Within MACE-MPA-0 (machine-learned potential), CoRuNi2Si2 (space group Pmn21) is found to have a heat of formation of -0.50 eV/atom.

Within LDA+U, a neutral V_Np center in NpGe3 (space group P4/mmm) (32-atom cell) is found to have a density of states within about 0.4 eV of the Fermi energy of 0.464 states/eV per atom, a degree of spin polarisation around E_F of 11.24 %, a total spin moment m_s of the cell of 5.621 Bohr magnetons and a maximum local spin moment of 3.738 Bohr magnetons.

Within GGA-PBEsol, a Hf_Cu center in CuMoO4-III (1 in 4) (remark: not the ground state) is found to have a density of states within about 0.4 eV of the Fermi energy of 0.283 states/eV per atom, a degree of spin polarisation around E_F of -47.33 %, a total spin moment m_s of the cell of 1 Bohr magnetons and a maximum local spin moment of 0.272 Bohr magnetons.

Within GGA-PBEsol, V5Si (space group Cmmm) (remark: without LO-TO splitting) is found to have a highest phonon wavenumber at q = 0 (without LO–TO splitting) of 393 cm-1.

Within optB88-vdW, ordered Sc0.4In0.4Ga0.2N (space group Immm) is found to have a calculated band-gap energy of 0.94 eV.

ErTiSi (space group P4/nmm) was studied in GGA-PBEsol, where its V/N equals 19.9 Å^3/atom.

Hf3Ru2Ni (space group P4/mmm) was studied in HSE06, where its V/N equals 16.6 Å^3/atom.

An In_Si center (next to 4 Nb, 9 Si and 1 Ti) in TiNb2Si6 (space group C222) (1 in 24) was studied in SCAN+rVV10 (remark: doubtful: it includes the strain energy of another functional's geometry), where its substitutional energy equals 1.67 eV.

The (10-10) face of MgLaIr2Ge2 (space group P-3m1) (11.2 Å film) was studied in r²SCAN, where its calculated band-gap energy equals 0.00 eV.

The (010) face of Ga5AlP4As2 (space group Cm) (11.7 Å film) was studied in PET-OMat-S (machine-learned potential), where its specific surface energy equals 0.63 J m-2.

Within r²SCAN, a (010) thin film of Au3In2Sn (about 8 Å thick (on the ordered crystal's own axes)) is found to have a workfunction of 4.08 eV.

A (001) thin film of Ag2In (about 12 Å thick ({0001} on the underlying hexagonal axes)) was studied in HSE06, where its density of states within about 0.2 eV of the Fermi energy equals 0.239 states/eV per atom.

Ni substituting for Co in SrVCoP2 (space group I-4m2) (1 in 5) was studied in HSE06, where its density of states within about 0.4 eV of the Fermi energy equals 0.223 states/eV per atom, its degree of spin polarisation around E_F equals 32.55 %, its total spin moment m_s of the cell equals 12.99 Bohr magnetons and its maximum local spin moment equals 1.690 Bohr magnetons.

The (10-10) face of Sc3PtGa5 (space group P-62m) (5.7 Å film) was studied in PET-OMat-S (machine-learned potential), where its specific surface energy equals 1.31 J m-2.

A Pt_Ti center in AlB2-type TiB2 (space group P6/mmm) (1 in 8) was studied in r²SCAN, where its cell length a equals 3.036 Å, its lattice parameter c equals 3.246 Å, its ⟨d⟩ from the doped site to its 12 NNs equals 2.440 Å and its relative change in mean atomic volume equals 1.480 %.

Within GGA-PBEsol, a Rh_Ta center in orthorhombic LaTaO4 (12.5% Rh) is found to have a total spin moment m_s of the cell of 2 Bohr magnetons and a maximum local spin moment of 0.847 Bohr magnetons.

Within M11-L, ordered Ga0.6Al0.4P0.6Sb0.4 (space group R3m) is found to have a density of states within about 0.4 eV of the Fermi energy of 0.030 states/eV per atom.

ScAuAl (space group P-62c) was studied in vdW-DF3-opt2, where its density of states within about 0.4 eV of the Fermi energy equals 0.459 states/eV per atom.

A Hf_Zr center in Zr2N2Te (space group P-3m1) (1 in 12) was studied in PET-OMAD-S (machine-learned potential), where its substitutional energy equals 0.00 eV.

Within r2SCAN+SOC, a neutral V_As center (site 2 of 2) in Y4As3Te (space group P63/mmc) (48-atom cell, from the pure elements) is found to have a formation energy E_f of 4.47 eV.

Within BEEF-vdW, Na2RuF6 (space group P-31m) is found to have a density of states within about 0.4 eV of the Fermi energy of 0.417 states/eV per atom, a degree of spin polarisation around E_F of -99.81 % and a maximum local spin moment of 1.549 Bohr magnetons.

Within GGA-PBEsol, the (10-10) face of Sc2Te3 (space group R-3) (8.1 Å film) is found to have a VBM depth below vacuum of 5.04 eV.

The (110) face of MnFe3Ni2 (space group P4mm) (8.0 Å film) was studied in r²SCAN (remark: doubtful: this method may have relaxed the cell to another structure than the given one), where its workfunction equals 4.52 eV.

Within GGA-PBEsol, the (11-20) face of SrIrCoO6 (space group P312) (10.1 Å film) is found to have a specific surface energy of 0.97 J m-2.